r2SCAN+rVV10 run on clean (110) facet of Mo, reaction Mo(MeCp)(CO)2(NO) → O* + C8H7MoNO2* (Mo(MeCp)(CO)2(NO) = dicarbonyl(methylcyclopentadienyl)(nitrosyl)molybdenum), 1.12 nm² surface unit cell finished: q_Bader of the reacting Mo atom at the transition state = 0.41 e, q_Bader of the reacting N atom at the transition state = -0.97 e, q_Bader of the reacting O atom at the transition state = -0.77 e